Simulation summary

Q: What does a learned potential, quasi-harmonic to first order, on a structure that the potential relaxed and DFT didn't give for KHgP [P6_3/mmc]?
A: The direction-averaged linear CTE at 300 K (MLIP) is 22.2 ppm/°C, the Grüneisen parameter γ at 300 K (MLIP) is 1.35, the α_V K_T (300 K, ML potential) is 1.98 MPa/K, the linear thermal expansion coefficient along the a axis at 300 K from a machine-learning potential is 7.4 ppm/°C, the linear thermal expansivity parallel to b at T = 300 K (machine-learned force field) is 7.4 ppm/°C and the thermal expansion coefficient along the c axis at 300 K from a machine-learned potential is 51.9 ppm/°C.

Task: estimate the a learned potential, quasi-harmonic to first order, on a structure that the potential relaxed and DFT didn't result for HoCoPd8 [P4/m].
Answer: direction-averaged linear CTE at 300 K (MLIP) 12.2 ppm/°C, average linear CTE (300–1000 K, MLIP) 12.6 ppm/°C, Grüneisen parameter γ at 300 K (MLIP) 2.26, α_V K_T (300 K, ML potential) 5.89 MPa/K, linear thermal expansion coefficient along the a axis at 300 K from a machine-learning potential 11.0 ppm/°C and linear thermal expansivity parallel to b at T = 300 K (machine-learned force field) 11.0 ppm/°C

Task: estimate the a learned potential, quasi-harmonic to first order, on a structure that the potential relaxed and DFT didn't result for Zr5Bi3As [P6_3/mcm].
Answer: direction-averaged linear CTE at 300 K (MLIP) 10.9 ppm/°C, average linear CTE (300–1000 K, MLIP) 11.2 ppm/°C, Grüneisen parameter γ at 300 K (MLIP) 1.91, α_V K_T (300 K, ML potential) 3.47 MPa/K, linear thermal expansion coefficient along the a axis at 300 K from a machine-learning potential 8.6 ppm/°C and linear thermal expansivity parallel to b at T = 300 K (machine-learned force field) 8.6 ppm/°C

Task: estimate the a learned potential, quasi-harmonic to first order, on a structure that the potential relaxed and DFT didn't result for PrNi2As2 [P4/nmm].
Answer: direction-averaged linear CTE at 300 K (MLIP) 12.4 ppm/°C, average linear CTE (300–1000 K, MLIP) 12.9 ppm/°C, Grüneisen parameter γ at 300 K (MLIP) 1.99, α_V K_T (300 K, ML potential) 4.74 MPa/K, linear thermal expansion coefficient along the a axis at 300 K from a machine-learning potential 16.2 ppm/°C and linear thermal expansivity parallel to b at T = 300 K (machine-learned force field) 16.2 ppm/°C